With hybrid DFT (HSE06), we obtain for As on N's site in wurtzite AlN (P63mc) (net spin 2 μB at charge +2 and 1 μB at charge +1) (remark: the spin is unsure; such values missed their lab check) an emission width at 0 K (electron capture at charge +2) of 0.50 eV.
Calculations on a substitutional Sb impurity at the Hf site (SbHf) in zircon-type HfSiO4 (net spin moment: 1 μB for charge -4, 0 μB for charge -5) with hybrid DFT (HSE06) (remark: one charge is never the lowest (negative U); it has rearranged away from the named sites; an unsure charge correction; such values missed their lab check) yield an emission width at 0 K (hole capture at charge -5) of 0.56 eV.
Calculations on Tc on Al's site in alpha-Al2O3 (R-3c) (net spin 2 μB at charge 0 and 1 μB at charge -1) with hybrid DFT (HSE06) (remark: such values missed their lab check) yield an emission width at 0 K (electron capture at charge 0) of 0.72 eV and an emission width at 0 K (hole capture at charge -1) of 0.72 eV.
Calculations on a substitutional C impurity at the O site (CO) in HfZrO4 (hafnium zirconium oxide) (Pc) (O position, neighbour shell 1 Hf + 2 Zr averaging 2.11 Å, spin moment 1 μB at q = +1, 0 μB at q = 0, metastable at q = +1) with DFT (r2SCAN) (remark: one charge is never the lowest (negative U); such values missed their lab check) yield an emission width at 0 K (electron capture at charge +1) of 0.49 eV.
Calculations on Se on O's site in β-Ga2O3 (C2/m) (on the O site with 3 Ga neighbours at a mean 1.91 Å, net spin 1 μB at charge +3 and 0 μB at charge +2) with HISS (remark: one charge is never the lowest (negative U); such values missed their lab check) yield an emission width at 0 K (electron capture at charge +3) of 0.54 eV.
Calculations on Cu on B's site in cubic BAs (F-43m) (net spin 2 μB at charge 0 and 1 μB at charge -1) with DD-r2SCAN (remark: the spin is unsure; such values missed their lab check) yield an emission width at 0 K (electron capture at charge 0) of 0.11 eV and an emission width at 0 K (hole capture at charge -1) of 0.10 eV.
Calculations on the W–vacancy complex (WIn–VZn) in InGaZnO4 (indium gallium zinc oxide) (P2/m) (cation-ordered structure, In site coordinated by 6 O, average distance 2.19 Å, total magnetic moment 0 μB for q = +1 and 1 μB for q = 0) with HISS (remark: such values missed their lab check) yield an emission width at 0 K (hole capture at charge 0) of 0.47 eV.
Calculations on a substitutional Cu impurity at the Ti site (CuTi) in anatase TiO2 (I41/amd) (net spin moment: 2 μB for charge -1, 1 μB for charge -2) with HISS (remark: a lower electronic state was found; the host also self-traps holes; such values missed their lab check) yield an emission width at 0 K (hole capture at charge -2) of 0.55 eV.
Calculations on the N–Li complex (N_{O}–Li_{i}) in α-quartz SiO2 (net spin moment: 1 μB for charge -1, 0 μB for charge -2, metastable defect configuration for charge -2) with DD-r2SCAN (remark: one charge is never the lowest (negative U); the pair isn't bound at some charges; such values missed their lab check) yield an emission width at 0 K (hole capture at charge -2) of 0.76 eV.
With HISS, we obtain for the Zn–vacancy complex (ZnGa–VGa) in GaN (gallium nitride) (net spin moment: 3 μB for charge -1, 2 μB for charge -2) (remark: the spin is unsure; the pair isn't bound at some charges; such values missed their lab check) an emission width at 0 K (electron capture at charge -1) of 0.44 eV and an emission width at 0 K (hole capture at charge -2) of 0.41 eV.
With HISS, we obtain for the S–Te complex (SSi–TeSi) in Si (net spin moment: 0 μB for charge +2, 1 μB for charge +1) (remark: such values missed their lab check) an emission width at 0 K (electron capture at charge +2) of 0.06 eV and an emission width at 0 K (hole capture at charge +1) of 0.07 eV.
Calculations on a substitutional Pb impurity at the Zr site (PbZr) in m-ZrO2 (net spin moment: 0 μB for charge 0, 1 μB for charge -1) with DD-r2SCAN (remark: one charge is never the lowest (negative U); the host also self-traps holes; such values missed their lab check) yield an emission width at 0 K (hole capture at charge -1) of 0.60 eV.
With DFT (r2SCAN), we obtain for the B–vacancy complex (BC–VC) in 4H-SiC (P63mc) (on two quasi-cubic C lattice sites, total spin moment 0 μB in the +1 charge state and 1 μB in the 0 charge state) (remark: such values missed their lab check) an emission width at 0 K (electron capture at charge +1) of 0.36 eV and an emission width at 0 K (hole capture at charge 0) of 0.40 eV.
Calculations on Tc on Ti's site in tetragonal SrTiO3 (I4/mcm) (net spin 0 μB at charge +3 and 1 μB at charge +2) with DFT (r2SCAN) (remark: depends on the cell's size; may include a distortion of the host itself; such values missed their lab check) yield an emission width at 0 K (electron capture at charge +3) of 0.47 eV.
Calculations on the Si–Si complex (SiHf–SiHf) in monoclinic HfO2 (P21/c) (net spin moment: 1 μB for charge -1, 0 μB for charge -2) with DFT (r2SCAN) (remark: one charge is never the lowest (negative U); the host also self-traps holes; such values missed their lab check) yield an emission width at 0 K (hole capture at charge -2) of 0.58 eV.
With DFT (r2SCAN), we obtain for a substitutional Y impurity at the Ca site (YCa) in alpha-CaF2 (net spin moment: 1 μB for charge 0, 0 μB for charge -1, metastable defect configuration for charge 0) (remark: one charge is never the lowest (negative U); such values missed their lab check) an emission width at 0 K (hole capture at charge -1) of 0.57 eV.
Calculations on Os on In's site in bixbyite In2O3 (Ia-3) (on the In site with 6 O neighbours at a mean 2.18 Å, net spin 3 μB at charge +2 and 2 μB at charge +1) with HISS (remark: the host also self-traps holes; such values missed their lab check) yield an emission width at 0 K (hole capture at charge +1) of 0.50 eV.
With DD-r2SCAN, we obtain for a substitutional Ti impurity at the Mg site (TiMg) in MgO (magnesium oxide) (net spin moment: 0 μB for charge +2, 1 μB for charge +1) (remark: such values missed their lab check) an emission width at 0 K (hole capture at charge +1) of 0.77 eV.
Calculations on Re on a lattice site (ReC) in diamond (C) (net spin moment: 2 μB for charge +1, 1 μB for charge 0) with hybrid DFT (HSE06) (remark: such values missed their lab check) yield an emission width at 0 K (electron capture at charge +1) of 0.14 eV and an emission width at 0 K (hole capture at charge 0) of 0.13 eV.
With hybrid DFT (HSE06), we obtain for the B–Si complex (BSi–SiN) in β-Si3N4 (3-coordinate N site, mean N–Si bond length 1.73 Å, spin-only moments 0 μB (charge +2) and 1 μB (charge +1)) (remark: such values missed their lab check) an emission width at 0 K (electron capture at charge +2) of 0.61 eV.
With hybrid DFT (HSE06), we obtain for a substitutional Pd impurity at the In site (PdIn) in InP (indium phosphide) (net spin moment: 2 μB for charge +1, 3 μB for charge 0) (remark: the same atoms are lower as another defect; the spin is unsure; such values missed their lab check) an emission width at 0 K (electron capture at charge +1) of 0.12 eV.
With HISS, we obtain for As on Ga's site next to a vacancy of Ga in zinc-blende GaAs (F-43m) (net spin 0 μB at charge -1 and 1 μB at charge -2) (remark: such values missed their lab check) an emission width at 0 K (hole capture at charge -2) of 0.14 eV.